Computed values

Compound	Space group	System	Functional	Remark	Effective mass of electrons [m_0]
AlInO3	Cm, #8	-	LDA	-	0.26
SbPbAsO6	P312	-	mBJ	-	0.44
ScGe2SbTe5	P3m1, #156	sheared by +2.25% between the [11-20] and [0001] axes	LDA	-	0.40
Cd3SSe2	R3	+3% biaxial strain in the (0001) plane	GGA-PBEsol	-	0.07
CuGaSSe	Cc	-	GGA-PBEsol	-	0.08
TlF	-	sheet	GLLB-SC	-	0.39
ordered W0.25Mo0.75S2	P-6m2, #187	biaxially strained by +2% in the (0001) plane	GGA-PBE	-	0.61
ordered SnS0.5Se0.5	Pmn2_1, #31	-	vdW-DF-C09	-	0.17
B6P5N	Cm, #8	-	r²SCAN	doubtful	0.38
ordered CdS0.6Se0.4	R3m, #160	-	GGA-PBEsol	-	0.08
SnPbTl2F6	P4/mmm, #123	-	GGA-PBEsol	doubtful	0.49
cubic SrF2	Fm-3m, #225	biaxially strained by -0.8% in the (110) plane	PBE+D3(BJ)	-	0.51